Simulation summary

V_O near the a-HfO2/a-InGa3Zn2O8 interface, at a depth of 0.7 Å in amorphous InGa3Zn2O8 from interface 2 by HSE06 (remark: one site in one model; shallow levels aren't counted; a lower structure may be missing) → lowest-formation-energy charge state across the whole amorphous InGa3Zn2O8 band gap 2 e
V_O near the a-Al2O3/a-InGa3Zn2O8 interface, mixed Al/Ga coordination (1 Al, 2 Ga), 0.8 Å inside a-InGa3Zn2O8 from interface 2 by HISS (remark: one site in one model; shallow levels aren't counted; a lower structure may be missing) → lowest-formation-energy charge state across the whole amorphous InGa3Zn2O8 band gap 2 e